First-principles data

Crystal	Case	Theory	Remark	Binding energy to a neighbouring W vacancy (positive if they attract) [eV]	Barrier to hop into a neighbouring W vacancy [eV]	Activation energy of the vacancy hop relative to W's own (barrier difference less binding) [eV]
Re substituting for W in amorphous W39Si23N38	mean value over the sites sampled	RPBE on r²SCAN geometries	not checked against measurements; a learned potential made the glass; sites were chosen for an easy hop of the host's atom	0.09	1.15	-0.23
Zn on W's site in amorphous W2C	mean over sites	PBEsol on r²SCAN geometries	not checked against measurements; a learned potential made the glass; only 1 site gave a value; sites were chosen for an easy hop of the host's atom	-1.13	0.52	0.70